RhBa$_3$Se$_5$ (space group #4); r²SCAN; volume: 31.1 Å³/atom
Sr-åkermanite (strontium magnesium disilicate) (space group #113); r²SCAN; formation energy: -3.25 eV/atom; vs measured: formation enthalpy -921.74 kcal/mol (298 K)
MgGd$_2$O$_4$ (space group #64); r²SCAN; density: 7.19 g/cm³; energy above competing phases: 162 meV/atom; cohesive energy: 6.36 eV/atom
LaKGe (space group #62); HSE06; computed band gap: 1.04 eV
W$_3$SiN$_5$ (space group #147); r2SCAN+rVV10; net magnetic moment: 0.00 μB/atom
Ru$_2$MgO$_5$ (space group #14); r²SCAN; density: 6.23 g/cm³; cohesive energy: 5.12 eV/atom; states at Fermi level: 0.289 per eV per atom
TcMoO$_5$ (space group #189); r2SCAN+U; density: 4.33 g/cm³; energy above competing phases: 223 meV/atom
Ir$_3$Fe (space group #139); r²SCAN; twist of the spin spiral: 360 ° per nm; period of the spin spiral: 10 Å